Simulation summary

Ca5Al [Cmmm] by DFT-r2SCAN → avg. Bader charge (Ca) 0.60 e, avg. Bader charge (Al) -3.02 e
Zn₂HgLiF₈ [Cmmm] by DFT-r2SCAN → avg. Bader charge (Li) 0.93 e, avg. Bader charge (Hg) 1.60 e, avg. Bader charge (Zn) 1.55 e, avg. Bader charge (F) -0.70 e
YNiCuAl [R3m] by DFT-r2SCAN → avg. Bader charge (Y) 1.67 e, avg. Bader charge (Ni) -1.76 e, avg. Bader charge (Cu) -1.26 e, avg. Bader charge (Al) 1.36 e
Sc4Pt2Ag3 [P-3m1] by DFT-r2SCAN → avg. Bader charge (Sc) 1.59 e, avg. Bader charge (Pt) -2.02 e, avg. Bader charge (Ag) -0.77 e
MoSc₂O₆ [P4₂/mnm] by DFT-r2SCAN → avg. Bader charge (Sc) 2.14 e, avg. Bader charge (Mo) 2.93 e, avg. Bader charge (O) -1.20 e
Rh₂YCa [P4/mmm] by DFT-r2SCAN → avg. Bader charge (Ca) 1.28 e, avg. Bader charge (Y) 1.59 e, avg. Bader charge (Rh) -1.44 e
Sn₂Ta₂ZrHf [I4mm] by DFT-r2SCAN → avg. Bader charge (Hf) 1.30 e, avg. Bader charge (Zr) 1.32 e, avg. Bader charge (Ta) 0.19 e, avg. Bader charge (Sn) -1.50 e
Ti₂Hf₂C₃ [C2/m] by DFT-r2SCAN → avg. Bader charge (Hf) 1.73 e, avg. Bader charge (Ti) 1.48 e, avg. Bader charge (C) -2.14 e
RuCa₃N₃ [Cmcm] by DFT-r2SCAN → avg. Bader charge (Ca) 1.43 e, avg. Bader charge (Ru) 0.43 e, avg. Bader charge (N) -1.57 e
cesium zinc orthophosphate [Pnma] by DFT-r2SCAN → avg. Bader charge (Cs) 0.90 e, avg. Bader charge (Zn) 1.42 e, avg. Bader charge (P) 3.89 e, avg. Bader charge (O) -1.55 e
MnZrSi [Pnma] by DFT-r2SCAN → avg. Bader charge (Zr) 1.42 e, avg. Bader charge (Mn) 0.08 e, avg. Bader charge (Si) -1.51 e
Zn₄IrNi₁₅ [P4/mmm] by DFT-r2SCAN → avg. Bader charge (Ni) -0.05 e, avg. Bader charge (Ir) -0.50 e, avg. Bader charge (Zn) 0.31 e